Calculated properties

Formula  Symmetry  Case  Method  Remark  Result
monoclinic zirconium dioxide  #14  substitutional manganese impurity at the zirconium site, net spin 3 μB at charge 0 and 4 μB at charge -1  HISS  such values missed their lab check  emission width at 0 K (electron capture at charge 0) 0.66 eV
reaction Ir(Me-amd)(CO)2* → Ir(Me-amd)(CO)* + CO* on Ir(111) precovered with 11.2 Al per nm²  -  1.61 nm² cell, Me-amd: N,N'-dimethylacetamidinate  rev-vdW-DF2  this method missed its lab check on clean surfaces' barriers; the barrier may be far too high, as the path may not begin at the reactant's lowest pose; the surface itself rearranges; the search may have missed a lower arrangement of the layer; it binds differently on the clean surface  energy of the transition state less that on the clean surface, both relative to the gas 1.03 eV